formula  space group  theory  result
Mn4VNb  No. 216  r2SCAN meta-GGA  mean spins with what they induce (V) 2.13 μB; mean spins with what they induce (Mn) 2.37 μB
RuRhBa2O6  No. 12  r2SCAN meta-GGA  mean spins with what they induce (Ru) 2.98 μB